r2SCAN+rVV10 gives the reaction B-C + CH3OH → B-OCH3 + H-C of one molecule with one B-C bond in amorphous SiBCN with 8% H (modelled as Si28B24N54C8H10) (at one 1.65 Å bond picked for a low transition state, with the attacked B bonded to 2 N and 1 C, and the leaving C to 3 B and 1 Si at angles of 103°, 113° and 117° to the bond) (remark: not checked against measurements; the glass is a bond-switching model; this glass's gap and easiest reactions may be those of defects) a relative energy ΔE of the reactant complex (free gas + empty glass = 0) of -0.74 eV.

rev-vdW-DF2 on r2SCAN+rVV10 geometries predicts that the reaction Al-O + NH3 → Al-NH2 + H-O of one molecule with one Al-O bond in amorphous Al3O3N (at one 1.78 Å bond picked for a low transition state and for a low product, with the attacked Al bonded to 4 O and 1 N, and the leaving O to 3 Al at angles of 131° and 134° to the bond) (remark: not checked against measurements; a learned potential made the glass; other bonds change too; the search is unsure in glasses with a metal) has a relative energy ΔE of the reactant complex (free gas + empty glass = 0) of 0.67 eV.

PBE0-D3(BJ) on r2SCAN+rVV10 geometries predicts that the reaction Si-O + NH3 → Si-NH2 + H-O of one molecule with one Si-O bond in x = 1.5 composition of a-SiOₓ modeled by Si44O66 (a single typical 1.61 Å bond between the attacked Si (bound to 4 O) and the leaving O (bound to 2 Si, bond angle 165°)) (remark: not checked against measurements; the glass is a bond-switching model; other bonds change too) has a relative energy ΔE of the reactant complex (free gas + empty glass = 0) of -0.57 eV.

PBE0-D3(BJ) on r2SCAN+rVV10 geometries gives the reaction Si-C + H2 → Si-H + H-C of one molecule with one Si-C bond in hydrogenated amorphous silicon carbonitride (a-SiCN:H, 21 at.% H, Si46N32C26H28 cell) (one 2.03 Å bond chosen for a low-energy saddle point, first shell 2 N + 2 C around the attacked Si and 4 Si around the leaving C, whose remaining bonds make angles of 112°, 121° and 131° with that bond) (remark: not checked against measurements; the glass is a bond-switching model; this glass's gap and easiest reactions may be those of defects) a relative energy ΔE of the reactant complex (free gas + empty glass = 0) of -0.02 eV.

PBE0-D3(BJ) on r2SCAN+rVV10 geometries predicts that the reaction Si-O + H2S → Si-SH + H-O of one molecule with one Si-O bond in porous organosilicate glass (SiCOH) with two methyl groups to three Si (modelled as Si27C18O45H54) (at one 1.62 Å bond picked as typical, with the attacked Si bonded to 3 O and 1 C, and the leaving O to 2 Si at an angle of 141° to the bond) (remark: not checked against measurements; the glass is a bond-switching model) has a relative energy ΔE of the reactant complex (free gas + empty glass = 0) of -0.32 eV.

rev-vdW-DF2 on r2SCAN+rVV10 geometries predicts that the reaction Ge-Se + CH3OH → Ge-OCH3 + H-Se of one molecule with one Ge-Se bond in GeSe in non-crystalline form (at one 2.58 Å bond picked as typical, with the attacked Ge bonded to 2 Se and 1 Ge, and the leaving Se to 3 Ge at angles of 92° and 93° to the bond) (remark: not checked against measurements; a learned potential made the glass; includes a lasting rearrangement of the glass) has a relative energy ΔE of the reactant complex (free gas + empty glass = 0) of -0.01 eV.

r2SCAN+rVV10 gives the reaction Sn-O + CH3OH → Sn-OCH3 + H-O of one molecule with one Sn-O bond in SnO2 in non-crystalline form (attack at Sn 6-fold coordinated by O, leaving O 3-fold coordinated by Sn at 106° and 124° to the reacting bond, one 2.09 Å bond chosen for low product energy) (remark: not checked against measurements; a learned potential made the glass; other bonds change too; the search is unsure in glasses with a metal) a relative energy ΔE of the reactant complex (free gas + empty glass = 0) of 0.44 eV.

PBE0-D3(BJ) on r2SCAN+rVV10 geometries gives the reaction Ge-Se + H2O → Ge-OH + H-Se of one molecule with one Ge-Se bond in GeSe2 in non-crystalline form (one scissile bond of 2.41 Å selected for a low-lying transition state, with 4 Se around the target Ge and 2 Ge around the leaving Se, whose other bond is at 108° to it) (remark: not checked against measurements; a learned potential made the glass) a relative energy ΔE of the reactant complex (free gas + empty glass = 0) of -0.40 eV.

r2SCAN+rVV10 predicts that the reaction Si-O + HBr → Si-Br + H-O of one molecule with one Si-O bond in a-SiOCN containing 11 at.% H (Si40O40N18C10H14 cell) (one scissile bond of 1.63 Å selected for a low-lying transition state, with 4 O around the target Si and 2 Si around the leaving O, whose other bond is at 144° to it) (remark: not checked against measurements; the glass is a bond-switching model) has a relative energy ΔE of the reactant complex (free gas + empty glass = 0) of -0.60 eV.

r2SCAN+rVV10 predicts that the reaction In-O + NH3 → In-NH2 + H-O of one molecule with one In-O bond in amorphous In2O3 (at one 2.16 Å bond picked as typical, with the attacked In bonded to 6 O, and the leaving O to 4 In at angles of 100°, 110° and 127° to the bond) (remark: not checked against measurements; a learned potential made the glass; other bonds change too; the search is unsure in glasses with a metal) has a relative energy ΔE of the reactant complex (free gas + empty glass = 0) of 2.10 eV.

PBE0-D3(BJ) on r2SCAN+rVV10 geometries gives the reaction S-S + CH3OH → S-OCH3 + H-S of one molecule with one S-S bond in amorphous GeS2 (at one 2.06 Å bond picked for a low transition state, with the attacked S bonded to 1 S and 1 Ge, and the leaving S to 1 S and 1 Ge at an angle of 100° to the bond) (remark: not checked against measurements; a learned potential made the glass) a relative energy ΔE of the reactant complex (free gas + empty glass = 0) of -0.59 eV.